{"compound": "α-TeO2", "space_group": "P41212", "system": "Cd on Te's site", "method": "r2SCAN meta-GGA", "remark": "this charge state isn't settled", "distance from the Cd atom to its nearest neighbour, O (charge 0) [Å]": 2.17, "displacement of the Cd atom from the lattice site (charge 0) [Å]": 0.13, "distance from the Cd atom to its nearest neighbour, O (charge -2) [Å]": 2.19, "displacement of the Cd atom from the lattice site (charge -2) [Å]": 0.02}